When the N-Sn pair (N_i–Sn_Ga) in alpha-GaN (ground-state structure at each charge state q) is calculated with DD-r2SCAN (remark: not checked against measurements), the lowest eigenvalue of the elastic dipole tensor in charge state 0 (positive for lattice expansion) is 13.9 eV, the intermediate principal elastic dipole component, charge 0 (sign convention: positive = expansive) is 23.5 eV and the largest principal value of the elastic dipole tensor in charge state 0 (positive for lattice expansion) is 24.5 eV. When the Sn-Mg pair (Sn_Hf–Mg_Hf) in monoclinic HfO2 in #14 (ground-state structure at each charge state q) is calculated with HSE06 hybrid DFT (remark: the pair may not be bound; not checked against measurements), the lowest principal value of the elastic dipole tensor for q = -4, EF = E_VBM (positive = expansive) is 14.2 eV, the intermediate principal value of the elastic dipole tensor (positive = expansive) for charge state -4, Fermi level at the VBM is 16.2 eV and the maximum principal elastic dipole, charge -4, EF − E_VBM = 0 (positive for expansion) is 37.5 eV. We ran DD-r2SCAN on the Sn-Ca pair (Sn_Ga–Ca_Ga) in monoclinic Ga2O3 (ground-state structure at each charge state q) (remark: not checked against measurements) and found that its lowest eigenvalue of the elastic dipole tensor in charge state 0 (positive for lattice expansion) is 19.9 eV, its intermediate principal elastic dipole component, charge 0 (sign convention: positive = expansive) is 20.9 eV and its largest principal value of the elastic dipole tensor in charge state 0 (positive for lattice expansion) is 25.8 eV. We ran HSE06 hybrid DFT on the Zr-Si pair (Zr_Y–Si_Y) in cubic O3Y2 (ground-state structure at each charge state q) (remark: the supercell may bias an open shell's anisotropy; not checked against measurements) and found that its lowest principal value of the elastic dipole tensor for q = -1, EF = E_VBM (positive = expansive) is -8.5 eV, its intermediate principal value of the elastic dipole tensor (positive = expansive) for charge state -1, Fermi level at the VBM is 3.0 eV and its maximum principal elastic dipole, charge -1, EF − E_VBM = 0 (positive for expansion) is 5.1 eV. We ran HSE06 hybrid DFT on Ag at an interstitial site (Ag_i) in hafnon (HfO4Si) (in the energetically most favorable arrangement on its migration route) (remark: a rival form or path lies close; the supercell may bias an open shell's anisotropy; not checked against measurements) and found that its lowest eigenvalue of the elastic dipole tensor in charge state 0 (positive for lattice expansion) is 13.8 eV, its intermediate principal elastic dipole component, charge 0 (sign convention: positive = expansive) is 20.1 eV and its largest principal value of the elastic dipole tensor in charge state 0 (positive for lattice expansion) is 28.0 eV. When the N-Ge pair (N_C–Ge_C) in cubic diamond (C) (ground-state structure at each charge state q) is calculated with r2SCAN meta-GGA, the lowest principal value of the elastic dipole tensor for q = +1, EF = E_VBM (positive = expansive) is 27.8 eV, the intermediate principal value of the elastic dipole tensor (positive = expansive) for charge state +1, Fermi level at the VBM is 31.1 eV and the maximum principal elastic dipole, charge +1, EF − E_VBM = 0 (positive for expansion) is 31.1 eV. We ran HSEsol on the Zr-Zn pair (Zr_In–Zn_In) in bixbyite In2O3 in #206 (ground-state structure at each charge state q) (remark: the pair may not be bound; the supercell may bias an open shell's anisotropy; not checked against measurements) and found that its lowest principal value of the elastic dipole tensor for q = +2, EF = E_VBM (positive = expansive) is -4.4 eV, its intermediate principal value of the elastic dipole tensor (positive = expansive) for charge state +2, Fermi level at the VBM is -2.8 eV and its maximum principal elastic dipole, charge +2, EF − E_VBM = 0 (positive for expansion) is 2.1 eV. We ran GGA-PBEsol on Hf on Ga's site next to a vacancy of Ga in zinc-blende GaP in F-43m (in the lowest form on its migration path) (remark: a rival form or path lies close; not checked against measurements) and found that its lowest principal value of the elastic dipole tensor for q = -2, EF = E_VBM (positive = expansive) is -9.1 eV, its intermediate principal value of the elastic dipole tensor (positive = expansive) for charge state -2, Fermi level at the VBM is -4.9 eV and its maximum principal elastic dipole, charge -2, EF − E_VBM = 0 (positive for expansion) is -3.0 eV. We ran r2SCAN meta-GGA on the F-S pair (F_i–S_O) in alpha-quartz O2Si (ground-state structure at each charge state q) (remark: the supercell may bias an open shell's anisotropy; not checked against measurements) and found that its lowest eigenvalue of the elastic dipole tensor in charge state 0 (positive for lattice expansion) is 5.0 eV, its intermediate principal elastic dipole component, charge 0 (sign convention: positive = expansive) is 8.3 eV and its largest principal value of the elastic dipole tensor in charge state 0 (positive for lattice expansion) is 15.2 eV. When the F-vacancy pair (F_i–V_Ca) in alpha-CaF2 (ground-state structure at each charge state q) is calculated with DD-r2SCAN (remark: not checked against measurements), the lowest principal value of the elastic dipole tensor for q = -1, EF = E_VBM (positive = expansive) is 6.1 eV, the intermediate principal value of the elastic dipole tensor (positive = expansive) for charge state -1, Fermi level at the VBM is 9.7 eV and the maximum principal elastic dipole, charge -1, EF − E_VBM = 0 (positive for expansion) is 9.7 eV. We ran r2SCAN meta-GGA on Si at an interstitial site (Si_i) in rhombohedral AlLaO3 in #167 (in the energetically most favorable arrangement on its migration route) (remark: rough, as the host's stress is far from linear; depends on the cell's size; a rival form or path lies close; not checked against measurements) and found that its lowest principal value of the elastic dipole tensor for q = +4, EF = E_VBM (positive = expansive) is 18.6 eV, its intermediate principal value of the elastic dipole tensor (positive = expansive) for charge state +4, Fermi level at the VBM is 28.2 eV and its maximum principal elastic dipole, charge +4, EF − E_VBM = 0 (positive for expansion) is 58.2 eV. We ran RPBE on the vacancy-Ni pair (V_Ti–Ni_Ti) in α-Ti (in the energetically most favorable arrangement on its migration route) (remark: a rival form or path lies close; the same calculation in PBEsol missed its lab check) and found that its algebraically smallest eigenvalue of Pij, the elastic dipole tensor (positive if the crystal expands) is -13.1 eV, its intermediate eigenvalue of the elastic dipole tensor (positive for lattice expansion) is -10.6 eV and its largest principal value of the elastic dipole tensor (positive for lattice expansion) is -6.1 eV. We ran r2SCAN meta-GGA on Cl on C's site next to vanadium (V, which isn't a vacancy) on Si's site in 4H-SiC in P63mc (in its lowest form at each charge) (remark: not checked against measurements) and found that its lowest principal value of the elastic dipole tensor for q = +3, EF = E_VBM (positive = expansive) is 0.0 eV, its intermediate principal value of the elastic dipole tensor (positive = expansive) for charge state +3, Fermi level at the VBM is 27.3 eV and its maximum principal elastic dipole, charge +3, EF − E_VBM = 0 (positive for expansion) is 27.9 eV. When the N-Mg pair (N_O–Mg_Sc) in cubic O3Sc2 (ground-state structure at each charge state q) is calculated with DD-r2SCAN (remark: the supercell may bias an open shell's anisotropy; not checked against measurements), the lowest principal value of the elastic dipole tensor for q = +2, EF = E_VBM (positive = expansive) is 0.4 eV, the intermediate principal value of the elastic dipole tensor (positive = expansive) for charge state +2, Fermi level at the VBM is 7.5 eV and the maximum principal elastic dipole, charge +2, EF − E_VBM = 0 (positive for expansion) is 9.4 eV. When the vacancy-Te pair (V_In–Te_As) in CuAu-type In0.5Ga0.5As (atomically ordered alloy, global-minimum geometry for each charge state q) is calculated with HSE06 hybrid DFT (remark: the spin is unsure; not checked against measurements), the lowest eigenvalue of the elastic dipole tensor in charge state 0 (positive for lattice expansion) is -7.5 eV, the intermediate principal elastic dipole component, charge 0 (sign convention: positive = expansive) is -5.4 eV and the largest principal value of the elastic dipole tensor in charge state 0 (positive for lattice expansion) is -0.4 eV. We ran r2SCAN meta-GGA on Sc on Hf's site next to a vacancy of O in HfZrO4 in Pc (an ordered alloy, in its lowest form at each charge) (remark: not checked against measurements) and found that its lowest principal value of the elastic dipole tensor for q = -1, EF = E_VBM (positive = expansive) is -3.9 eV, its intermediate principal value of the elastic dipole tensor (positive = expansive) for charge state -1, Fermi level at the VBM is -3.0 eV and its maximum principal elastic dipole, charge -1, EF − E_VBM = 0 (positive for expansion) is 2.1 eV. We ran DD-r2SCAN on the vacancy-Sb pair (V_Ge–Sb_Ge) in diamond-cubic Ge (ground-state structure at each charge state q) and found that its lowest principal value of the elastic dipole tensor for q = -2, EF = E_VBM (positive = expansive) is -9.0 eV, its intermediate principal value of the elastic dipole tensor (positive = expansive) for charge state -2, Fermi level at the VBM is -2.0 eV and its maximum principal elastic dipole, charge -2, EF − E_VBM = 0 (positive for expansion) is -0.5 eV. When a substitutional Be dopant (Be_Au) in face-centered cubic Au is calculated with GGA-PBEsol (remark: this method missed its lab check), the algebraically smallest eigenvalue of Pij, the elastic dipole tensor (positive if the crystal expands) is -5.8 eV, the intermediate eigenvalue of the elastic dipole tensor (positive for lattice expansion) is -5.8 eV and the largest principal value of the elastic dipole tensor (positive for lattice expansion) is -4.9 eV. We ran GGA-PBEsol on a defect pair of a single vacancy and a substitutional vanadium dopant in fcc Ni (in the energetically most favorable arrangement on its migration route) (remark: the same calculation in RPBE missed its lab check) and found that its algebraically smallest eigenvalue of Pij, the elastic dipole tensor (positive if the crystal expands) is -4.8 eV, its intermediate eigenvalue of the elastic dipole tensor (positive for lattice expansion) is -3.4 eV and its largest principal value of the elastic dipole tensor (positive for lattice expansion) is -3.3 eV. We ran DD-r2SCAN on the H-Si pair (H_i–Si_As) in zinc-blende AsGa (ground-state structure at each charge state q) and found that its lowest eigenvalue of the elastic dipole tensor in charge state 0 (positive for lattice expansion) is 3.2 eV, its intermediate principal elastic dipole component, charge 0 (sign convention: positive = expansive) is 3.2 eV and its largest principal value of the elastic dipole tensor in charge state 0 (positive for lattice expansion) is 6.2 eV. When Pd at an interstitial site (Pd_i) in θ-Al2O3 in #12 (in the energetically most favorable arrangement on its migration route) is calculated with HSE06 hybrid DFT (remark: not checked against measurements), the lowest eigenvalue of the elastic dipole tensor in charge state 0 (positive for lattice expansion) is 14.5 eV, the intermediate principal elastic dipole component, charge 0 (sign convention: positive = expansive) is 24.9 eV and the largest principal value of the elastic dipole tensor in charge state 0 (positive for lattice expansion) is 26.3 eV. We ran HSE06 hybrid DFT on the vacancy-P pair (V_Si–P_Si) in O4SiZr in #141 (ground-state structure at each charge state q) (remark: the supercell may bias an open shell's anisotropy; not checked against measurements) and found that its lowest eigenvalue of the elastic dipole tensor in charge state 0 (positive for lattice expansion) is 2.5 eV, its intermediate principal elastic dipole component, charge 0 (sign convention: positive = expansive) is 4.1 eV and its largest principal value of the elastic dipole tensor in charge state 0 (positive for lattice expansion) is 13.2 eV. We ran HSE06 hybrid DFT on Ca at an interstitial site (Ca_i) in N2OSi2 in #36 (in the energetically most favorable arrangement on its migration route) (remark: not checked against measurements) and found that its lowest principal value of the elastic dipole tensor for q = +2, EF = E_VBM (positive = expansive) is -3.2 eV, its intermediate principal value of the elastic dipole tensor (positive = expansive) for charge state +2, Fermi level at the VBM is -1.7 eV and its maximum principal elastic dipole, charge +2, EF − E_VBM = 0 (positive for expansion) is 4.9 eV. We ran DD-r2SCAN on the vacancy-Be pair (V_Sb–Be_Ga) in zinc-blende GaSb in #216 (ground-state structure at each charge state q) (remark: not checked against measurements) and found that its lowest eigenvalue of the elastic dipole tensor in charge state 0 (positive for lattice expansion) is -16.9 eV, its intermediate principal elastic dipole component, charge 0 (sign convention: positive = expansive) is -5.9 eV and its largest principal value of the elastic dipole tensor in charge state 0 (positive for lattice expansion) is -3.2 eV. When the S-O pair (S_N–O_N) in wurtzite AlN in #186 (ground-state structure at each charge state q) is calculated with DD-r2SCAN (remark: the pair may not be bound; not checked against measurements), the lowest principal value of the elastic dipole tensor for q = +2, EF = E_VBM (positive = expansive) is 10.2 eV, the intermediate principal value of the elastic dipole tensor (positive = expansive) for charge state +2, Fermi level at the VBM is 10.3 eV and the maximum principal elastic dipole, charge +2, EF − E_VBM = 0 (positive for expansion) is 24.5 eV. When Li on Be's site next to a vacancy of Be in wurtzite BeO in P63mc (in its lowest form at each charge) is calculated with DD-r2SCAN (remark: not checked against measurements), the lowest principal value of the elastic dipole tensor for q = -1, EF = E_VBM (positive = expansive) is 4.6 eV, the intermediate principal value of the elastic dipole tensor (positive = expansive) for charge state -1, Fermi level at the VBM is 13.0 eV and the maximum principal elastic dipole, charge -1, EF − E_VBM = 0 (positive for expansion) is 17.7 eV. We ran GGA-PBEsol on the vacancy-Cd pair (V_Zn–Cd_Zn) in wurtzite OZn in #186 (in the energetically most favorable arrangement on its migration route) (remark: a rival form or path lies close; not checked against measurements) and found that its lowest principal value of the elastic dipole tensor for q = -2, EF = E_VBM (positive = expansive) is 4.0 eV, its intermediate principal value of the elastic dipole tensor (positive = expansive) for charge state -2, Fermi level at the VBM is 6.0 eV and its maximum principal elastic dipole, charge -2, EF − E_VBM = 0 (positive for expansion) is 7.0 eV. When interstitial Pt in alpha-quartz GeO2 in P3121 (in the lowest form on its migration path) is calculated with HSE06 hybrid DFT (remark: a rival form or path lies close; not checked against measurements), the lowest principal value of the elastic dipole tensor for q = +2, EF = E_VBM (positive = expansive) is -3.0 eV, the intermediate principal value of the elastic dipole tensor (positive = expansive) for charge state +2, Fermi level at the VBM is 0.7 eV and the maximum principal elastic dipole, charge +2, EF − E_VBM = 0 (positive for expansion) is 4.8 eV. We ran HSEsol on the Sb-Ga pair (Sb_Sn–Ga_Sn) in cassiterite (O2Sn) (ground-state structure at each charge state q) (remark: the supercell may bias an open shell's anisotropy; not checked against measurements) and found that its lowest principal value of the elastic dipole tensor for q = +1, EF = E_VBM (positive = expansive) is -14.4 eV, its intermediate principal value of the elastic dipole tensor (positive = expansive) for charge state +1, Fermi level at the VBM is -11.1 eV and its maximum principal elastic dipole, charge +1, EF − E_VBM = 0 (positive for expansion) is -1.6 eV. When the vacancy-Ti pair (V_B–Ti_B) in c-BN (in the energetically most favorable arrangement on its migration route) is calculated with GGA-PBEsol (remark: not checked against measurements), the lowest principal value of the elastic dipole tensor for q = -2, EF = E_VBM (positive = expansive) is 6.3 eV, the intermediate principal value of the elastic dipole tensor (positive = expansive) for charge state -2, Fermi level at the VBM is 32.7 eV and the maximum principal elastic dipole, charge -2, EF − E_VBM = 0 (positive for expansion) is 41.1 eV. We ran HSE06 hybrid DFT on Sb on Si's site next to interstitial N in diamond cubic Si in Fd-3m (in its lowest form at each charge) and found that its lowest eigenvalue of the elastic dipole tensor in charge state 0 (positive for lattice expansion) is 7.5 eV, its intermediate principal elastic dipole component, charge 0 (sign convention: positive = expansive) is 8.1 eV and its largest principal value of the elastic dipole tensor in charge state 0 (positive for lattice expansion) is 19.0 eV.